Simulation summary

formula & space group & theory & average nearest-neighbor distance at the 4-coordinate Ir site [Å] \\
\hline
Zr3Ir2Si4 & C2/m & r²SCAN & 2.388 \\